First-principles data

At the mBEEF level, Sr3Ca2Bi2O2 (space group P-4m2) (remark: doubtful: the cell and its end members may not have kept one structure) shows an energy of mixing from Sr5Bi2O2 and Ca5Bi2O2 in the P4/mmm structure of 29.18 meV/atom.